First-principles data

splitting of CH₂NH₂* into co-products CH₂* and NH₂* on the (101̄5) face of ruthenium | RPBE//rev-vdW-DF2 | activation barrier from the adsorbed reactant 1.07 eV
elementary step CH₂CHC* + * → CHCHC* + H* on Co(0001) | RPBE//rev-vdW-DF2 | activation barrier from the adsorbed reactant 0.56 eV
the reaction SiFI* → SiI* + F* on Si-terminated CoSi2(111) | r2SCAN+rVV10//rev-vdW-DF2 (remark: the same calculation in rev-vdW-DF2 missed its lab check) | activation barrier from the adsorbed reactant 0.94 eV
reaction (Cp)* → cyclo[CCHCHCHCH]* + H* on Al/Ni-terminated NiAl(110) precovered with 12.8 Al per nm², 0.94 nm² cell | RPBE//rev-vdW-DF2 (remark: the surface itself rearranges) | activation barrier from the adsorbed reactant 1.93 eV
reaction Al(acac)(CH3)2* → Al(CH3)2* + acac* on Mo(111), acac: acetylacetonate | r2SCAN+rVV10//rev-vdW-DF2 (remark: the same calculation in rev-vdW-DF2 missed its lab check; the barrier may be far too high, as the path may not begin at the reactant's lowest pose) | activation barrier from the adsorbed reactant 0.51 eV | energy of the transition state relative to the gas-phase reactant -3.09 eV
elementary step CH₃NC* + * → CH₂NC* + H* on Rh(111) | rev-vdW-DF2 (remark: this method missed its lab check) | activation barrier from the adsorbed reactant 0.88 eV
elementary step CNH* → NH* + C* on the silicon-terminated (011) surface of PtSi (indexed with b < a < c) | r2SCAN+rVV10//rev-vdW-DF2 (remark: the same calculation in rev-vdW-DF2 missed its lab check; the surface itself rearranges) | activation barrier from the adsorbed reactant 2.35 eV
splitting of surface-bound ScCl₃ into surface-bound ScCl₂ and Cl on the Al/Sc-terminated (111) face of Al₃Sc already carrying 16.4 adsorbed aluminum atoms per square nanometer, 1.16 nm² cell | RPBE//rev-vdW-DF2 (remark: the surface itself rearranges; the barrier may be too high, as the path starts above the reactants' lowest state; the layer rearranges into a lower form than its reference) | activation barrier from the adsorbed reactant 0.92 eV
reaction Si(CH3)(OC(CH3)(CHC(CH3)(O)))* → acac* + SiCH3* on Ni(111), acac: acetylacetonate | rev-vdW-DF2 (remark: this method missed its lab check; the saddle has no imaginary mode on a rigid slab) | activation barrier from the adsorbed reactant 0.69 eV
Al–F bond cleavage in Al(CH₃CH(CH₂)CH₃)3F* to give Al(CH₃CH(CH₂)CH₃)3* and F* on the Al-terminated (110) surface of Al₃Ta | r2SCAN+rVV10//rev-vdW-DF2 (remark: the same calculation in rev-vdW-DF2 missed its lab check) | activation barrier from the adsorbed reactant 1.15 eV
Ir(C₂H₄)F₅* fragmentation step giving IrF₅* + C₂H₄* on an IrAl(110) slab with an Al/Ir mixed termination | optB88-vdW//rev-vdW-DF2 (remark: the same calculation in rev-vdW-DF2 missed its lab check; only an estimate, as no saddle converged) | activation barrier from the adsorbed reactant 0.30 eV
the reaction NH* → H* + N* on Si-terminated Mo5Si3(110) | optB88-vdW//rev-vdW-DF2 (remark: the same calculation in rev-vdW-DF2 missed its lab check) | activation barrier from the adsorbed reactant 1.59 eV
dissociation of adsorbed CH₂CH into adsorbed CH₂ and CH on the Al-terminated Al₃Ti(110) surface | optB88-vdW//rev-vdW-DF2 (remark: the same calculation in rev-vdW-DF2 missed its lab check) | activation barrier from the adsorbed reactant 0.88 eV
cleavage of chlorine from surface-bound AlClF₂, with AlF₂ and Cl both staying adsorbed, on RuAl(100) terminated by aluminum | rev-vdW-DF2 (remark: this method missed its lab check) | activation barrier from the adsorbed reactant 0.85 eV | energy of the transition state relative to the gas-phase reactant -1.93 eV
COOH* fragmentation step giving CO* + OH* on a CoSi(100) slab with an Co/Si mixed termination | RPBE//rev-vdW-DF2 (remark: the saddle is mainly another motion than the bond's breaking) | activation barrier from the adsorbed reactant 0.55 eV
the reaction MoO2(NH2)Cl* → MoO2(NH)Cl* + H* on Mo/N-terminated β-Mo2N(001) | optB88-vdW//rev-vdW-DF2 (remark: the same calculation in rev-vdW-DF2 missed its lab check) | activation barrier from the adsorbed reactant 1.58 eV